Calculated properties

- MgHgZn2S4 (P3m1): AM05 mh* (harmonic average over directions) 0.429 mₑ
- GaCdCuS3 (No. 8): hybrid DFT (HSE06) (remark: doubtful) mh* (harmonic average over directions) 0.487 mₑ
- ZnMgGeO4 (No. 36): DFT-LDA mh* (harmonic average over directions) 1.519 mₑ
- Cu3ScIn2O6 (C2/m): DFT (r2SCAN) (remark: doubtful: two programs disagree under PBEsol) mh* (harmonic average over directions) 2.941 mₑ
- BaSrAuSb (F-43m): DFT-LDA mh* (harmonic average over directions) 0.231 mₑ
- ordered MgAs0.5P1.5 (No. 5): DFT-LDA mh* (harmonic average over directions) 0.279 mₑ
- GaB2P2Sb (P3m1): DFT (r2SCAN) mh* (harmonic average over directions) 0.230 mₑ
- MoSrBa2O6 (No. 225): DFT (PBEsol) (remark: doubtful) mh* (harmonic average over directions) 1.897 mₑ